Calculated properties

EAM (force field) gives AuTa₄ (space group Fmmm, no. 69) (remark: doubtful: it relaxed to a cell whose proportions differ from the given one's by over 8%) a lowest optical phonon frequency at Γ (imaginary shown as negative) of 29.82 cm-1.